DFT-r2SCAN gives an extra Ge atom in amorphous Zr2Al2O7 (charge +2, mean over cells' lowest sites) (remark: this method missed its lab check; a learned potential made the glass) a distance from Ge to its nearest atom of 1.90 Å. r2SCAN+rVV10 predicts that Zr-doped wurtzite AlN with Zr on 6.25% of cation sites and charge-compensating vacancies on 2.08% of cation sites ((0001) thin film, in-plane biaxial strain +1%, one Al<sub>44</sub>Zr<sub>3</sub>N<sub>48</sub> quasirandom supercell, homogeneous ferroelectric switching along the path through the planar h-BN-like configuration) has a mean travel of the anions relative to the cations of 1.077 Å and an effective charge of an anion over its travel of -3.01 e. binary-encounter-Bethe (BEB) theory on G0W0 levels//ωB97X-D3(BJ) predicts that gaseous [TaCl5]2 (name: tantalum pentachloride dimer) (remark: not checked against measurements) has a total electron-impact ionization cross section at 12 eV of 0.397 Å², a total electron-impact ionization cross section at 15 eV of 5.36 Å², a total electron-impact ionization cross section at 20 eV of 16.2 Å², a total electron-impact ionization cross section at 30 eV of 30.0 Å², a total electron-impact ionization cross section at 50 eV of 40.5 Å² and a total electron-impact ionization cross section at 70 eV of 42.2 Å². DFT-r2SCAN gives one oxygen atom introduced into the amorphous TiB<sub>2</sub> structure (single model, transition state limiting the easiest long-range path, neighbours B (1.75 Å), Ti (2.00 Å), Ti (2.02 Å), Ti (2.02 Å), ZPE not included) (remark: not checked against measurements; for H in metallic glasses such barriers are mostly above the measured ones; a learned potential made the glass) an activation energy of permeation (per atom, from triplet O2 gas) of -0.69 eV and an activation energy of diffusion of 3.24 eV. optB88-vdW//rev-vdW-DF2 predicts that CH<sub>3</sub>OH adsorbed on CO-precovered Ir(211) with 9.1 CO per nm² (supercell area of 1.09 nm²) (remark: the same calculation in rev-vdW-DF2 missed its lab check on clean surfaces) has an adsorption energy (negative if bound) of -0.68 eV and a change in adsorption energy from the clean surface (positive if weaker) of 0.25 eV. a mean-field microkinetic model on r2SCAN+rVV10//rev-vdW-DF2 (worse than guessing on published processes) gives two-step (AB) thermal ALD of Co on single-crystal Co(0001), A = Co(CO)<sub>3</sub>(NO), B = O<sub>3</sub> (doses: 10 Pa for 2 s then 100 Pa for 10 s, with 5 s purges) (remark: this model missed its lab check; the growth of metal is probably false, as such processes give oxides; the model has no sink for the precursor's carbon, so any that stays limits growth; no growth of Co, with solid Co3O4 favoured; that may be false, as this functional puts deposition too far uphill) a net Co growth per cycle (100 °C) of 0.0084 atoms/nm². HISS predicts that near-interface In_Hf in an a-HfO<sub>2</sub>/a-InGa<sub>3</sub>Zn<sub>2</sub>O<sub>8</sub> stack (a-HfO<sub>2</sub> side of interface 1, 1.5 Å in, bonded to 5 O, E<sub>F</sub> = E<sub>VBM</sub> of amorphous InGa<sub>3</sub>Zn<sub>2</sub>O<sub>8</sub>, against elemental tetragonal In and hcp Hf) (remark: one site in one model; a hybrid's energy for a metal is a doubtful reference; not checked against measurements) has a formation energy (charge 0) of 8.51 eV and a formation energy (charge -1) of 9.61 eV. HSE06 on r2SCAN geometries predicts that a Zn atom (bonded to 4 O; 3.31 Å from the defect) at an O vacancy (charge 0; the missing O was bonded to 3 In and 1 Zn; nearest metals Zn at 1.6 Å, In at 2.0 Å, In at 2.0 Å, In at 2.9 Å and In at 3.1 Å) in a-InZnO (In:Zn = 1:1) (remark: such values missed their lab check; a learned potential made the glass; the sign means little, as η is near 1) has a quadrupole coupling C_Q of ⁶⁷Zn of -17.0 MHz. DFT-PBEsol gives a 5-atom Nb cluster on hydroxylated α-Al2O3(0001), with 15.3 bridging OH per nm² (lowest form found, unreacted with the surface) (remark: the same calculation in r2SCAN+rVV10 missed its lab check; rests on an intact structure that is metastable against reacting with the surface; the program warned about an electronic state) a binding energy per atom against free atoms (positive if bound) of 4.95 eV. PBEsol on r2SCAN+rVV10 geometries gives a free-standing (010) slab of polar orthorhombic (Pca21) HfO<sub>2</sub> with 6 cation layers (polar axis c, 2×1 cell, bare, doped with 1 Al for Hf and 1 interstitial H per 53 Å² cell, dopants in the middle layers) (remark: not checked against measurements; its sign can depend on which middle layer the dopants took) a change on doping in the vacuum-level step (face with the higher vacuum level before doping minus face with the lower vacuum level before doping) of -0.48 eV. RPBE on r2SCAN geometries predicts that substitutional Nb on the Ni site in amorphous Ni<sub>55</sub>W<sub>45</sub> (site-averaged) (remark: the same calculation in r2SCAN missed its lab check; a learned potential made the glass; only 1 site gave a value; sites were chosen for an easy hop of the host's atom) has an activation energy of the vacancy hop relative to Ni's own (barrier difference less binding) of -0.92 eV. LAK on r2SCAN geometries gives an O atom (bonded to 2 In and 2 Zn; 3.86 Å from the defect) at an O vacancy holding one H (charge -1; as H on metal; the missing O was bonded to 4 In; nearest metals In at 1.7 Å, In at 1.8 Å, In at 2.2 Å, In at 2.4 Å and Zn at 3.2 Å) in amorphous oxide with a metal composition of In:Ga:Zn = 5:1:3 (remark: such values missed their lab check; a learned potential made the glass; it may ionize in a larger cell; metals trap two of the electrons, and in HSE06 such forms are almost never as stable as charge +1) a quadrupole coupling C_Q of ¹⁷O of 2.64 MHz. r2SCAN+rVV10 gives a perovskite cell of 8 SrHfO<sub>3</sub> units with co-substitution of 1 Hf by In and 1 O by F (lowest-energy config. found, stress = 0, SG P1, pseudocubic a ≤ b ≤ c) (remark: not checked against measurements) a lattice constant a of 4.080 Å, a lattice constant b of 4.080 Å, a lattice constant c of 4.090 Å, a volume per formula unit of 68.08 Å³, a mean bond angle at the anions that join octahedra of 156.5 degrees and a largest deviation of a cell angle from 90° of 0.3 degrees. DFT-r2SCAN gives an O atom (bonded to 4 In; 3.97 Å from the defect) at interstitial H (charge -1; as H on metal; nearest metals In at 1.8 Å, In at 2.6 Å, In at 2.9 Å, In at 3.0 Å and In at 3.1 Å) in amorphous In-Ga-Zn oxide (In:Ga:Zn = 10:1:1) (remark: such values missed their lab check; a learned potential made the glass; the structure isn't a minimum in HSE06; usually not the lowest form at this charge) a quadrupole coupling C_Q of ¹⁷O of -1.52 MHz and a field-gradient asymmetry η of 0.12. LAK on r2SCAN geometries predicts that a Zn atom (bonded to 4 O; 3.13 Å from the defect) at an O vacancy holding two H (charge +2; as one H on metal and a hydroxyl; the missing O was bonded to 2 Ga and 1 Zn; nearest metals Ga at 1.8 Å, Ga at 1.9 Å, Zn at 3.2 Å, Ga at 3.4 Å and Ga at 3.5 Å) in a-GaZnO (Ga:Zn = 2:1) (remark: such values missed their lab check; a learned potential made the glass) has a quadrupole coupling C_Q of ⁶⁷Zn of -13.7 MHz. DFT-HSE06 gives the Al–La complex (AlHf–LaHf) in baddeleyite-type hafnium oxide (charge -1, spin 1/2, about C1 symmetry, nucleus: O with 3 Hf at 2.05 to 2.12 Å, 4.76 Å from the atom with the most spin) (remark: this charge is never the stable one) an isotropic ¹⁷O hyperfine coupling a of -4.93 MHz, an axial ¹⁷O hyperfine coupling b (A∥ = a + 2b) of -3.26 MHz, a quadrupole coupling eQVzz/h of ¹⁷O of -0.69 MHz, a field-gradient asymmetry η of 0.83, a net spin on the atom (in its Voronoi cell) of 0.018 electrons and a net s spin on the atom (in its PAW sphere) of 0.001 electrons. PBEsol on r2SCAN+rVV10 geometries gives the short-circuited TaN(111)/Pca2_1-Hf<sub>0.5</sub>Zr<sub>0.5</sub>O<sub>2</sub>(001)/TaN(111) heterostructure with each electrode terminated by its Ta plane (8 cation planes thick, ordered alloy, rock-salt TaN strained to fit the film, abrupt single-domain model, polarization counted from cubic fluorite, with 1/2 O removed and 1/2 F added for each outermost cation at its top interface, at the bottom electrode) (remark: the same calculation in r2SCAN+rVV10 missed its lab check; an electrode reconstructed; includes any change in the interface's bonding) a change in the electron barrier on polarization switching (pointing away from the electrode minus toward it) of -0.81 eV. HISS predicts that a V_O–2H complex near the a-Al<sub>2</sub>O<sub>3</sub>/β-Ga<sub>2</sub>O<sub>3</sub>(-201) interface (depth in a-Al<sub>2</sub>O<sub>3</sub> = 3.1 Å, relative to interface 1) (remark: one site in one model; a lower structure may be missing; the passivant doesn't stay bonded at the defect; its depth differs with its charge; not checked against measurements) has a binding energy (positive if bound) relative to 2 free H atoms (Fermi level at the VBM of β-Ga2O3) of 12.22 eV and a binding energy (positive if bound) relative to 2 free H atoms (Fermi level at mid-gap of β-Ga2O3) of 6.87 eV. DFT-PBEsol predicts that a single Zr adatom at a B step (with a triangular microfacet) of Pd(111) (remark: the same calculation in r2SCAN+rVV10 missed its lab check on metal adatoms; the adatom is metastable, as it's lower once it enters or rearranges the surface; the program warned about an electronic state) has an adsorption energy at the step's foot, from the free atom (negative if bound) of -9.280 eV. RPBE//rev-vdW-DF2 gives Ni(CH2CHCH2)Cp adsorbed on Si-terminated NiSi2(111) precovered with 15.6 Ni per nm² (supercell area of 1.15 nm²) (remark: the same calculation in rev-vdW-DF2 missed its lab check on clean surfaces) a formation energy (against Ni(CH2CHCH2)Cp(g)) of -0.34 eV. harmonic transition-state theory on rev-vdW-DF2 predicts that the reaction Ta(NH3)Cp(CO)2* → TaCp(CO)2* + NH3* on N-terminated ε-TaN(10-11) (remark: this method missed its lab check on barriers; a bond is so stretched that an adsorbate may be little more than its pieces; a pose with a barely broken bond is lower; further bonds break past the saddle) has a log10 of the forward rate constant in s⁻¹ (200 °C) of 8.4, a log10 of the forward rate constant in s⁻¹ (300 °C) of 9.3 and a log10 of the forward rate constant in s⁻¹ (400 °C) of 9.9. r2SCAN on r2SCAN+rVV10 geometries gives a Mg atom (in C5H5Mg; bonded to 5 C, and to Ge of the surface) of the adsorbed product of the step Ge-H* + MgCp2 → Ge-Mg(C5H5)* + CpH on Ge(100)-(2×1) with two H atoms per dimer, one at each end (surface coverage 0.78 nm⁻²) (remark: the product may have lower forms) a Bader charge of Mg (ground state) of 1.52 e, a Bader charge of Mg (with the core hole, counting its charge) of 1.39 e and an adsorbate's gain of Bader electrons with the core hole (which overstates the charge transfer) of 0.80. r2SCAN molecular dynamics gives the recoil ejection of Ta from the surface of bare Ta(100) (kick along the outward normal to the Ta atom, which has 9 Ta-Ta bonds to the surface and is outermost, 0.87 nm² cell at 0 K) (remark: this method missed its lab check on differences between elements' cohesive energies; from the kinematics of one elastic head-on hit from behind, so not a sputtering threshold) a minimum He ion energy to give the threshold recoil of 111 eV, a minimum Ne ion energy to give the threshold recoil of 26.0 eV, a minimum Ar ion energy to give the threshold recoil of 15.8 eV, a minimum Kr ion energy to give the threshold recoil of 10.8 eV, a minimum Xe ion energy to give the threshold recoil of 9.62 eV and a minimum electron energy to give the threshold recoil of 514 keV. r2SCAN+rVV10//rev-vdW-DF2 predicts that SiH(CH3)3 adsorbed on Mo(110) precovered with 4.5 N(CH3)2 per nm² (1.12 nm² cell) (remark: the same calculation in rev-vdW-DF2 missed its lab check on clean surfaces) has an adsorption energy (negative if bound) of -0.37 eV.